At the r2SCANh level, Ag2Hf(PO4)2 (P-3) shows a magnetic moment of 0.00 μB per atom.